First-principles data

formula & symmetry & case & method & result \\
\hline
orthorhombic TiMo$_{2}$ & No. 65 & - & DFT (r2SCAN) & density 8.485 g/cm³; mean distance to the nearest neighbour 2.705 Å; lattice constant a 4.468 Å; lattice constant b 13.41 Å; lattice constant c 3.133 Å; mean distance from the Mo site to its first shell of neighbours 2.786 Å \\
MgZnO2 & P3m1 & +4.5% uniaxial strain along [0001], other dimensions held & rigid-ion Morse (force field) & energy relative to the unstrained cell 11.41 meV/atom; uniaxial stress, positive in tension 6.973 GPa \\
orthorhombic Sn$_{2}$Si$_{3}$ & No. 44 & - & DFT (r2SCAN) & density of states within about 0.2 eV of the Fermi level 0.047 states/eV per atom \\
rhombohedral Mg$_{2}$Pb$_{2}$SnS$_{5}$ & No. 160 & under an applied pressure of 2 GPa & DFT (r2SCAN) & change in volume -2.842 % \\